First-principles data

r²SCAN gives Y5Rh2Au (space group I4/mcm) a d ln M/d ln V of 1.48 and a K of 72.6 GPa.

r²SCAN predicts that zirconium iridium silicide (Zr2Ir12Si7) (space group P-3, no. 147) has a mean net atomic charge of Zr from Bader analysis of 1.90 e, a mean net atomic charge of Ir from Bader analysis of -1.21 e and a mean net atomic charge of Si from Bader analysis of 1.54 e.

r²SCAN+rVV10 shifted to the HSE06 gap predicts that PtTe2F (space group C2/m, no. 12) has a n(589 nm) at 32° from the a axis of 3.65, a n at 589 nm along the indicatrix axis 45° from the crystallographic c axis of 4.55 and a b-axis refractive index at 589 nm of 5.21.

r²SCAN gives Y3NiCu3 (space group C2/m) an unscreened free-carrier plasma energy ħω_p of 3.17 eV, a smallest principal Drude plasma energy ħω_p of 2.54 eV, a ħω of the lowest plasmon of 12.70 eV, a quasi-static Q_LSPR (−ε1/ε2) at 633 nm of 0.52, a solar absorptivity of the opaque material of 37 % and a visible light transmittance of a 10 nm film of 31 %.

r²SCAN predicts that the Ba-Ca-Pt compound BaCa2Pt2 (space group Cmc21, no. 36) has a G of 18.0 GPa, a Young's modulus of 47.8 GPa, a ν of 0.33, a ρ of 7.16 g/cc, a K of 47.2 GPa and a Ranganathan–Ostoja-Starzewski anisotropy index of 0.15.

r²SCAN+rVV10 predicts that C17H21NO (space group P-1, no. 2) has a C 2p electron count per atom (filled states) of 2.8, a centre of gravity of the occupied C 2p states with respect to the top of the valence band of -5.08 eV, a H 1s electron count per atom (filled states) of 0.7, a centre of gravity of the occupied H 1s states with respect to the top of the valence band of -5.51 eV, an O 2p electron count per atom (filled states) of 4.7 and a centre of gravity of the occupied O 2p states with respect to the top of the valence band of -3.49 eV.

r²SCAN+U predicts that calcium europium manganese oxide (Ca3EuMn2O8) (space group P4mm, no. 99) has a degree of transport spin polarisation of 97 %.

r²SCAN gives the Ti-Pd-Zn compound TiPd3Zn2 (space group P4/mmm, no. 123) an EFG tensor eigenvalue Vzz for Ti of 0.36 ×10²¹ V/m², an electric field gradient asymmetry η at the titanium nucleus of 0.00, a magnitude of CQ(Ti) of 2.18 MHz, a highest pure quadrupole resonance frequency of titanium of 0.467 MHz, an EFG tensor eigenvalue Vzz for Zn of -0.92 ×10²¹ V/m² and an electric field gradient asymmetry η at the zinc nucleus of 0.00.

r²SCAN predicts that calcium aluminum tantalum oxide (Ca2AlTaO6) (space group P4mm, no. 99) has an atomic volume of 11.4 Å^3/atom.

HSE06 predicts that Rb2NpBr4F2 (space group C2/m, no. 12) has a calculated energy band gap of 3.20 eV.

r²SCAN gives the Mo-Ir-Al compound MoIr2Al8 (space group Immm, no. 71) a R(450 nm) of 42 %, a R(550 nm) of 43 %, a R(633 nm) of 43 % and a R(650 nm) of 43 %.

r²SCAN predicts that V5SiB2 (space group I4/mcm) has a ratio of absorption cross-section to particle volume for a small sphere suspended in water at wavelengths of 400 to 700 nm of 12 μm²/μm³ and a ratio of absorption cross-section to particle volume for a small sphere suspended in water at wavelengths of 700 to 1350 nm of 4.4 μm²/μm³.

r²SCAN gives the Ag-Zn-Ga-Al compound Ag3ZnGaAl (space group P21/m, no. 11) a formation enthalpy of 0.01 eV atom⁻¹.

r²SCAN+U shifted to the HSE06 gap gives potassium zinc manganese chloride (K2ZnMnCl6) (space group R-3, no. 148) a direct absorption onset at α = 1 μm⁻¹ of 4.80 eV, a calculated absorption onset relative to the band gap of 1.00 eV, a direct absorption onset at α = 10 μm⁻¹ of 5.17 eV, an absorption coefficient at 589 nm from direct transitions of 0.00 per μm and a photovoltaic efficiency limit of a 0.5 μm film from direct optical transitions of 0.0 %.

r²SCAN gives Ta6NbMo5 (space group Cmmm) an unscreened free-carrier plasma energy ħω_p of 6.82 eV, a smallest principal Drude plasma energy ħω_p of 6.19 eV, a ħω of the lowest plasmon of 14.74 eV, a quasi-static Q_LSPR (−ε1/ε2) at 633 nm of 0.18, a solar absorptivity of the opaque material of 33 % and a visible light transmittance of a 10 nm film of 26 %.

r²SCAN+U+rVV10 predicts that C2H14Mn2N2O10P2 (space group P1) has a N 2p electron count per atom (filled states) of 3.8, a centre of gravity of the occupied N 2p states with respect to the top of the valence band of -8.16 eV, a H 1s electron count per atom (filled states) of 0.5, a centre of gravity of the occupied H 1s states with respect to the top of the valence band of -7.55 eV, a Mn 3d electron count per atom (filled states) of 5.2 and a centre of gravity of the occupied Mn 3d states with respect to the top of the valence band of -2.03 eV.